Simulation summary

moissanite-6H (SiC), relaxed from P63mc polymorph 2 by DFT-r2SCAN (remark: doubtful: it includes the strain energy of another functional's geometry) -> energy relative to the P3m1 structure -0.19 meV/atom